DFT (r2SCAN) gives Rh4Cr3Si (space group I4/mmm) a resistivity times mean free path along worst axis of 22.9 ×10⁻¹⁶ Ω m².
DFT (r2SCAN) predicts that Ga2Cd2Sr (space group I4/mmm) has a resistivity times mean free path along worst axis of 17.4 ×10⁻¹⁶ Ω m².